Simulation summary

| Formula | Space group | Case | Functional | Substitution energy [eV] |
|---|---|---|---|---|
| Sn3Ge2SiN8 | Imm2 | Al substituting for Ge, 1 in 4 | GGA-PBE | -1.66 |